NiCO3 (space group R-3c) | r2SCAN+U (remark: without LO-TO splitting) | top zone-centre optical mode 1443 cm^-1
GeP2 (space group Pbam), at 300 K | r2SCAN+rVV10 | lattice thermal conductivity κ$_L$ in the a direction 8.1 W/m·K | lattice thermal conductivity along [010] 2.6 W/m·K | lattice part of the thermal conductivity along c 55 W/m·K